DFT results

formula  space group  case  functional  remark  result
cubic germanium (Ge)  Fd-3m  N replacing Ge at the coherent twin interface with (111) twin plane, q = 0, with its own carrier (heavy-doping limit), referenced to the same site in the bulk  PBEsol on rescaled r²SCAN geometries (VASP)  not checked against measurements  relative energy of the site with local hexagonal stacking at a distance of 1.2 Å from the middle of the fault -0.031 eV; relative energy of the site with local cubic stacking at a distance of 2.1 Å from the middle of the fault -0.055 eV
cubic molybdenum (Mo)  Im-3m  foreign Bi atom on the (110) crystal face, (5 4 -1) vicinal without reconstruction, 11.5 Å wide terraces separated by steps running along [1-11], Bi–Bi spacing 8.1 Å parallel to the steps, with respect to Bi replacing an outermost-layer Mo atom midway between steps  RPBE on rescaled PBEsol geometries  not checked against measurements; the guest largely left this site as it relaxed  site energy for substitution of a top-layer Mo atom at the foot of the step 1.29 eV